vdW-DF2 predicts that monoclinic S₆SeSn₄Te (Pm) (remark: doubtful: it includes the strain energy of another functional's geometry) has an enthalpy of formation of -0.19 eV per atom. GGA-PBEsol gives triclinic H₂Li₂OS (P1) (P1 ordering, 58% unlike pairs) an enthalpy of formation of -1.16 eV per atom. r2SCAN+rVV10 predicts that CaTl2Se2O8 (R-3m) has an enthalpy of formation of -1.36 eV per atom. PET-MAD-S 1.6 (machine-learned potential) gives orthorhombic MgN₅Sn₄ (Immm) an enthalpy of formation of 0.18 eV per atom. r²SCAN gives orthorhombic Sc₆SiZn₅ (Cmmm) an enthalpy of formation of -0.47 eV per atom. OFR2 gives rhombohedral AgCo₂Sn₄ (R3̄m) (remark: doubtful: it includes the strain energy of another functional's geometry) an enthalpy of formation of -0.03 eV per atom. rVV10 predicts that monoclinic HfPtS₆Zr (Cm) has an enthalpy of formation of -1.24 eV per atom. PBEsol+D3 gives monoclinic GeMg₂O₆Sn₃ (Cm) (remark: doubtful: it includes the strain energy of another functional's geometry) an enthalpy of formation of -1.61 eV per atom. GGA-PBEsol gives tetragonal F₄O₂Rb₂Te (I4/m) an enthalpy of formation of -2.12 eV per atom. PET-OMat-S (machine-learned potential) gives YCu2Sn2 (P4/nmm) an enthalpy of formation of -0.36 eV per atom. MACE-MPA-0 (machine-learned potential) gives monoclinic Se₃SnTeZr (Pm) (remark: doubtful: it includes the strain energy of another functional's geometry) an enthalpy of formation of -0.72 eV per atom. HSE gives cubic MoRu₂Zn (Fm3̄m) an enthalpy of formation of -0.18 eV per atom. HSE predicts that V2WMn2 (R-3m) has an enthalpy of formation of 0.68 eV per atom. N12 gives monoclinic Ca₈H₈SeTe₃ (C2/m) (remark: doubtful: it includes the strain energy of another functional's geometry) an enthalpy of formation of -0.85 eV per atom. PET-OMAD-S+D3(BJ) (machine-learned potential) predicts that trigonal HgMgS₃Zn (P3m1) has an enthalpy of formation of -0.84 eV per atom. r²SCAN gives rhombohedral CdPb₂S₅Sn₂ (R3̄m) an enthalpy of formation of -0.56 eV per atom.